{"compound": "[Ga(C₂H₄NO₂)(H₂O)₄]2+ (solvent: water)", "system": "octahedral, singlet, ligand bound by 1 O on N and 1 carbonyl O, protonated at amide N; ligand, in any protonation state: acetohydroxamate", "method": "B3LYP-D4/C-PCM with 12 explicit outer waters", "mean bond length from Ga to the ligand's O on N [Å]": 2.002, "mean bond length from Ga to the ligand's carbonyl O [Å]": 2.014, "mean gallium–oxygen distance for inner-sphere water ligands [Å]": 1.993, "nHB donated to outer-shell waters": 8, "number of hydrogen bonds accepted from outer-sphere water molecules": 4}
{"compound": "aqueous [Ga(NH2OH)(H2O)5]³⁺", "system": "octahedral, singlet, ligand bound by 1 O on N, protonated at amine N; ligand, in any protonation state: hydroxylamine", "method": "B3LYP-D4/C-PCM with 12 explicit outer waters", "mean bond length from Ga to the ligand's O on N [Å]": 1.984, "mean gallium–oxygen distance for inner-sphere water ligands [Å]": 2.004, "nHB donated to outer-shell waters": 11, "number of hydrogen bonds accepted from outer-sphere water molecules": 3}